Computed values

r2SCAN run on BeMo2N4 (10-11) surface (space group P63/mmc) finished: surface energy γ = 0.4 J/m²
r2SCAN run on Zr3InC2Bi (001) surface (space group P2/m) finished: surface energy γ = 0.3 J/m²